Computed values

Within rev-vdW-DF2, gaseous Os3(CO)12 in the saturated vapor over solid Os3(CO)12 (molecular crystal in the P21/c structure, primitive cell of 4 formula units) (remark: this method missed its lab check on differences between like compounds; melting and decomposition are ignored; this method overstates metal-organics' vapor pressures, on average over tenfold; this functional's sublimation energies depend on the pseudopotentials) is found to have a mole fraction (at the temperature where the vapor pressure is 1 Torr) of 1.

Within r2SCAN+rVV10//rev-vdW-DF2, gaseous Co2(CO)8 in the saturated vapor over solid Co2(CO)8 (molecular crystal in the P21/m structure, primitive cell of 4 formula units) (remark: the same calculation in rev-vdW-DF2 missed its lab check on differences between like compounds; melting and decomposition are ignored) is found to have a mole fraction (at the temperature where the vapor pressure is 1 Torr) of 1.